DFT results

According to DFT-HSE06, an N vacancy near the pseudomorphic Al0.25Ga0.75N/GaN(0001) interface (in GaN, 0.9 Å from interface 2 (GaN (000-1), N face, against Al0.25Ga0.75N), 1 Al + 3 Ga neighbours) (remark: one site in one model; this method missed its lab check) has a one third of the trace of the 69Ga hyperfine tensor A, atom with the most spin, charge state +2 of 80.2 MHz.